Calculated properties

N$_{2}$H$_{4}$/Ru(10$\bar{1}$5) precovered with tmm at a density of 2.2 nm⁻², 1.35 nm² cell, tmm: trimethylenemethane by r²SCAN+rVV10//rev-vdW-DF2 (remark: the same calculation in rev-vdW-DF2 missed its lab check on clean surfaces; the layer rearranges into a lower form than its reference; the layer has a lower arrangement that the search missed; the search may have missed a lower arrangement of the layer) → ΔE$_{ads}$ (negative for stable adsorption) -1.96 eV
SiH(CH$_{3}$)$_{3}$ on Mo(110) with 10.7 preadsorbed Si atoms per nm², 1.12 nm² cell by RPBE//rev-vdW-DF2 (remark: the same calculation in rev-vdW-DF2 missed its lab check on clean surfaces) → ΔE$_{ads}$ (negative for stable adsorption) 0.24 eV